Crystal & Space group & experiment & Theory & Result \\
\hline
Cu12Sb4S13 & I-43m, No. 217 & a = 10.327 Å (tetrahedrite) & revPBE & a 10.500 angstrom \\
cubic Laves phase Pt2Pr & - & a = 7.709 Å & optB86b-vdW & a 7.779 angstrom \\
indium metal & I4/mmm, No. 139 & a = 3.25, c = 4.95 Å (A6, body-centred tetragonal cell) & DFT (PBEsol) & a 3.179 angstrom; cell length c 5.061 angstrom \\
ZnNa2Ge2S6 & Cc, No. 9 & - & revTPSS & a 7.387 angstrom; unit-cell parameter b 12.432 angstrom; cell length c 11.551 angstrom; angle β between lattice vectors a and c 101.16 ° \\